Simulation summary

EuZrS3 (space group Pnma) / DFT-r2SCAN / density of states at the Fermi level 0.45 per eV per atom
Sn3Hf2Sc4C3 (space group C2/c) / DFT-r2SCAN / density of states at the Fermi level 0.30 per eV per atom
GaRhLaCa (space group Amm2) / DFT-r2SCAN / density of states at the Fermi level 0.67 per eV per atom
PaTl5S4 (space group C2/m) / r²SCAN+rVV10 / density of states at the Fermi level 0.23 per eV per atom
Zn2Au9Sc3 (space group Immm) / DFT-r2SCAN / density of states at the Fermi level 0.46 per eV per atom
Mn2CoSe4 (space group C2/m) / DFT-r2SCAN / density of states at the Fermi level 0.37 per eV per atom
PdIn2 (space group Fddd) / DFT-r2SCAN / density of states at the Fermi level 0.31 per eV per atom
Bi7Sb5 (space group Cm) / r²SCAN+rVV10 / density of states at the Fermi level 0.016 per eV per atom
Pt3CaGe (space group P4mm) / DFT-r2SCAN / density of states at the Fermi level 0.23 per eV per atom
AlNiMn2 (space group F-43m) / DFT-r2SCAN / density of states at the Fermi level 0.49 per eV per atom
Au5Sr2Ge3 (space group Ibam) / DFT-r2SCAN / density of states at the Fermi level 0.34 per eV per atom
V4C2P (space group Cmcm) / DFT-r2SCAN / density of states at the Fermi level 0.62 per eV per atom